{"formula": "CoMgCr4O8", "sg": "F-43m", "xc": "DFT (PBEsol)", "remark": "not the ground state", "average volume per atom [Å³/atom]": 10.2}
{"formula": "ordered Sn0.125Si0.875", "sg": "P-4m2, tetragonal", "xc": "r2SCAN meta-GGA", "GH [GPa]": 60.30, "isotropic Young's modulus in the Voigt–Reuss–Hill (VRH) scheme [GPa]": 147.1, "elastic tensor component C11 [GPa]": 176.3, "elastic tensor component C12 [GPa]": 29.58, "elastic tensor component C13 [GPa]": 56.44}
{"formula": "ordered Cd0.5Zn0.5Te", "sg": "P3m1, trigonal", "case": "uniaxial strain ε = -0.75% along [11-20]", "xc": "DFT (PBEsol)", "average lateral strain [%]": 0.227}
{"formula": "FeNiH4", "sg": "Cmmm, orthorhombic", "xc": "r2SCAN meta-GGA", "magnetization M [μB per atom]": 0.46}
{"formula": "MnPtNi2", "sg": "Pmm2", "case": "-0.8% biaxial strain in the (010) plane", "xc": "DFT (PBE)", "magnetization M [μB per atom]": 1.22}
{"formula": "In6PAs4Sb", "sg": "P3m1", "case": "+2.4% uniaxial strain along [0001], other dimensions held", "xc": "r2SCAN meta-GGA", "calculated band gap [eV]": 0.00}
{"formula": "Fe4Co2PtNi", "sg": "Amm2, orthorhombic", "case": "uniaxial strain ε = -3.6% along [100]", "xc": "LAK", "magnetization M [μB per atom]": 2.06}
{"formula": "octalithium plumbate", "sg": "R-3, rhombohedral", "case": "uniaxial strain ε = +0.8% along [0001]", "xc": "DFT (PBE)", "remark": "doubtful", "hole effective mass (harmonic mean over directions) [m_e]": 1.530}
{"formula": "Ta2WGe6", "sg": "C222, orthorhombic", "case": "uniaxial strain ε = -4.5% along [100]", "xc": "MACE-MPA-0 (machine-learned potential)", "elastic strain energy [meV per atom]": 31.68, "uniaxial stress (tension positive) [GPa]": -14.69}
{"formula": "La2PbTiO6", "sg": "R-3, rhombohedral", "xc": "DFT (PBEsol)", "hole effective mass (harmonic mean over directions) [m_e]": 0.813, "GH [GPa]": 41.93, "isotropic Young's modulus in the Voigt–Reuss–Hill (VRH) scheme [GPa]": 110.8, "elastic tensor component C11 [GPa]": 218.0, "elastic tensor component C12 [GPa]": 109.4}
{"formula": "K2OsCl4Br2", "sg": "Imm2, orthorhombic", "case": "under 1.5 GPa", "xc": "DFT (PBE)", "DOS near EF (about ±0.2 eV) [states/eV per atom]": 0.546, "degree of spin polarisation around EF [%]": -99.32, "max. atomic spin moment ms [μB]": 1.396}
{"formula": "Zr4ZnPbC2", "sg": "P-6m2, hexagonal", "xc": "DFT (PBEsol)", "DOS near EF (about ±0.2 eV) [states/eV per atom]": 0.532}
{"formula": "rutile hafnium(IV) oxide", "case": "+2% (001) biaxial strain", "experiment": "unstrained HfO2 (phase not stated): band gap = 6.0 eV", "xc": "PBEsol+SOC", "calculated band gap [eV]": 3.69}
{"formula": "TaNb3As2Sb2", "sg": "Cm, monoclinic", "xc": "PET-OMAD-S (machine-learned potential)", "remark": "without LO-TO splitting", "highest-frequency Γ mode without LO–TO splitting [cm^-1]": 274}
{"formula": "AlBNAs", "sg": "R3m, rhombohedral", "case": "-2.25% (0001) biaxial strain", "xc": "r2SCAN meta-GGA", "elastic strain energy [meV per atom]": 17.49, "mean in-plane normal stress in the tension-positive convention [GPa]": -10.44}
{"formula": "ordered W0.5Mo0.5O3", "sg": "P4mm, tetragonal", "case": "(001) biaxial strain, ε∥ = +2%, ε⊥ = 0", "xc": "DFT (PBEsol)", "average distance from each atom to its closest neighbor [Å]": 1.824, "maximum distance from Mo to its first-shell neighbors [Å]": 1.920}